Mn<sub>2</sub>VS<sub>4</sub> [C2/m, monoclinic] by GGA-PBEsol -> lowest optical phonon at the zone centre (negative if imaginary) 133.9 cm⁻¹
Ta<sub>4</sub>Ir<sub>5</sub>Zn [P4/mmm, tetragonal] by PET-OMat-S (machine-learned potential) -> lowest optical phonon at the zone centre (negative if imaginary) 41.36 cm⁻¹
ordered Hf<sub>0.5</sub>Zr<sub>1.5</sub>S<sub>3</sub> [C2/m, monoclinic] by SevenNet-l3i5 (machine-learned potential) -> lowest optical phonon at the zone centre (negative if imaginary) -38.38 cm⁻¹
AuAg<sub>6</sub>Zn<sub>2</sub> [C2/m, monoclinic] by GGA-PBEsol -> lowest optical phonon at the zone centre (negative if imaginary) 47.80 cm⁻¹
Mg3PtAu2 [P4/mmm] by PET-MAD-S 1.6 (machine-learned potential) -> lowest optical phonon at the zone centre (negative if imaginary) 55.97 cm⁻¹
ZrTiPt2Si2 [Pmc21] by MACE-MPA-0 (machine-learned potential) -> lowest optical phonon at the zone centre (negative if imaginary) 81.61 cm⁻¹
BaCu<sub>2</sub>Si [P6<sub>3</sub>/mmc, hexagonal] by GGA-PBEsol -> lowest optical phonon at the zone centre (negative if imaginary) 40.56 cm⁻¹
FeIr<sub>8</sub> [I4/mmm, tetragonal] by GGA-PBEsol -> lowest optical phonon at the zone centre (negative if imaginary) 119.4 cm⁻¹
Rb<sub>3</sub>AuI<sub>2</sub> [I4/mmm, tetragonal] by GGA-PBEsol -> lowest optical phonon at the zone centre (negative if imaginary) 17.38 cm⁻¹
ScCu<sub>2</sub>Si [Cmcm, orthorhombic] by PET-MAD-S 1.6 (machine-learned potential) -> lowest optical phonon at the zone centre (negative if imaginary) 116.9 cm⁻¹
La<sub>3</sub>Ag<sub>2</sub>Zn [P4/mmm, tetragonal] by GGA-PBEsol -> lowest optical phonon at the zone centre (negative if imaginary) 52.00 cm⁻¹
Sr<sub>2</sub>Mg<sub>6</sub>Zn<sub>3</sub> [P-62m, hexagonal] by GGA-PBEsol -> lowest optical phonon at the zone centre (negative if imaginary) 74.47 cm⁻¹
Na<sub>2</sub>SrCoO<sub>4</sub> [I-4, tetragonal] by PET-OMat-S+D3(BJ) (machine-learned potential) -> lowest optical phonon at the zone centre (negative if imaginary) 112.2 cm⁻¹
InAl<sub>2</sub>PSb<sub>2</sub> [P3m1, trigonal] by GGA-PBEsol -> lowest optical phonon at the zone centre (negative if imaginary) 35.29 cm⁻¹
Ba<sub>4</sub>GaO [Pmn2<sub>1</sub>, orthorhombic] by GGA-PBEsol -> lowest optical phonon at the zone centre (negative if imaginary) 18.47 cm⁻¹
ScPt<sub>2</sub>Si<sub>2</sub> [P4/nmm, tetragonal] by PET-OMat-S (machine-learned potential) -> lowest optical phonon at the zone centre (negative if imaginary) 47.50 cm⁻¹
Co7Pt3 [C2/m] by SevenNet-0 (machine-learned potential) -> lowest optical phonon at the zone centre (negative if imaginary) 58.56 cm⁻¹
RbGeSbBr<sub>6</sub> [P312, trigonal] by GGA-PBEsol -> lowest optical phonon at the zone centre (negative if imaginary) 13.98 cm⁻¹
Ta<sub>5</sub>Ru<sub>6</sub>Pt [Immm, orthorhombic] by MACE-MPA-0 (machine-learned potential) -> lowest optical phonon at the zone centre (negative if imaginary) 85.05 cm⁻¹
Ti<sub>6</sub>GaN [R-3, rhombohedral] by PET-MAD-S 1.6 (machine-learned potential) -> lowest optical phonon at the zone centre (negative if imaginary) 90.88 cm⁻¹
Na<sub>2</sub>PdCl<sub>6</sub> [R-3, rhombohedral] by rVV10 -> lowest optical phonon at the zone centre (negative if imaginary) 50.49 cm⁻¹
SrMgLaIn [P4mm, tetragonal] by GGA-PBEsol -> lowest optical phonon at the zone centre (negative if imaginary) 78.32 cm⁻¹
Sc<sub>2</sub>V<sub>3</sub>O<sub>8</sub> [C2/m, monoclinic] by GGA-PBEsol -> lowest optical phonon at the zone centre (negative if imaginary) 137.8 cm⁻¹
TaW<sub>4</sub>Mo [P2<sub>1</sub>/m, monoclinic] by MACE-MPA-0 (machine-learned potential) -> lowest optical phonon at the zone centre (negative if imaginary) 112.2 cm⁻¹